Simulation summary

mTASK gives a neutral Au-on-Sc antisite (6-fold site) in Sc3AuO6 [P-1] (30-atom cell) a computed highest occupied to lowest unoccupied eigenvalue gap of 1.942 eV.

r²SCAN gives neutral Ca_Sb in CaSb [P6_3/mmc, no. 194] (32-atom supercell) a computed highest occupied to lowest unoccupied eigenvalue gap of 0.000 eV.